With PBE0-D3(BJ) on r²SCAN+rVV10 geometries, we obtain for the reaction Si-Si + H2O → Si-OH + H-Si of one molecule with one Si-Si bond in hydrogenated amorphous silicon, with 10% H (modelled as H12Si108) (at one 2.37 Å bond picked as typical, with the attacked Si bonded to 4 Si, and the leaving Si to 4 Si at angles of 90°, 96° and 116° to the bond) (remark: barely checked against measurements; a learned potential made the glass; probably about 0.2 eV too low, to judge by coupled cluster on molecules; the highest of 2 saddles; a higher saddle may lie on the way) an Ea (from the molecule's lowest state next to the bond) of 1.25 eV. With PBEsol ΔSCF on r²SCAN+rVV10 geometries, we obtain for a Zr atom (in Cl3Zr; bonded to 3 Cl, and to 2 O of the surface) of the adsorbed product of the step O-H* + ZrCl4 → O-ZrCl3* + HCl on hydroxylated wurtzite ZnO(0001), with 5.6 bridging OH per nm² (coverage 0.92 per nm²) (remark: not checked against measurements; the slab has an unscreened polarization field; the product may have lower forms; less sure, as electrons probably drifted into a level that the hole pulls down; less sure for a transition metal in a compound) a shift in Zr 3d5/2 core ionisation energy relative to zirconium attached to 4 Cl in ZrCl4 gas of -4.56 eV.